- CGe2Si5Sn2 (space group Cm): rSCAN (remark: doubtful: it includes the strain energy of another functional's geometry) energy of mixing from Si5Ge3Sn2 and Si5C3Sn2 in the Cm structure 36.62 meV/atom